{"compound": "InMoS₈SnY", "space_group": "#119", "system": "at 1.5 GPa", "method": "DFT (PBE)", "remark": "doubtful", "D(E) averaged from about 0.4 eV below to about 0.4 eV above EF [states/eV per atom]": 0.161}
{"compound": "CoNiRu₂Si₈", "space_group": "#160", "system": "at 12 GPa", "method": "DFT (PBE)", "D(E) averaged from about 0.4 eV below to about 0.4 eV above EF [states/eV per atom]": 0.325}